Simulation summary

1. Mn2F7 (space group P21): r2SCAN+U ρ 3.82 g/cm^3, formation energy with respect to competing phases 17 meV per atom
2. LaLuY2O6 (space group R3): HSE magnetic moment per atom 0.00 μ_B/atom
3. Li2FeW2O8 (space group P-1): r2SCAN+U average volume per atom 10.6 Å^3/atom
4. Cs3Ba2SbBr4 (space group R-3m): r2SCAN+rVV10 formation energy per atom -1.93 eV per atom
5. YAgS2 (space group R-3m): HSE theoretical electronic band gap 2.99 eV
6. ScPt2Al (space group Cmcm): GGA-PBE formation energy per atom -1.10 eV per atom
7. K4(CO3)(O2) (space group P21): r²SCAN magnetic moment per atom 0.00 μ_B/atom
8. CuGaI2Br2 (space group P-4): r2SCAN+rVV10 magnetic moment per atom 0.00 μ_B/atom
9. LiB3C (space group Pnma): r²SCAN average volume per atom 7.8 Å^3/atom
10. Pd2ZnAl2 (space group P-3m1), (01-11) facet: r²SCAN E_surf 1.29 J m⁻²
11. KHg3 (space group Pm-3m): r²SCAN formation energy per atom -0.22 eV per atom [experimental value: KHg3 (phase not stated): formation enthalpy -20 kcal/mol (298 K)]
12. YIrGe (space group P63/mmc): GGA-PBE ρ 10.00 g/cm^3, formation energy with respect to competing phases 96 meV per atom, E_coh 5.92 eV per atom, electronic DOS g(E_F) 0.57 per eV per atom
13. Sr2AlRuO6 (space group Fm-3m): r2SCAN+rVV10 average volume per atom 11.3 Å^3/atom
14. Cr2VF6 (space group C2): r2SCAN+U magnetic moment per atom 0.56 μ_B/atom
15. Lu3O4Cl (space group R-3m): HSE theoretical electronic band gap 5.18 eV
16. La2NiO4 (space group I4/mmm): PBE+U largest site-resolved magnetic moment 1.62 μB, μ_0M_s 0.00 T, energy of the lowest non-ferromagnetic order relative to the ferromagnetic state -109 meV per magnetic atom [experimental value: La2NiO4 (phase not stated): ordered moment 1.68 μB (for Ni, neutron diffraction)]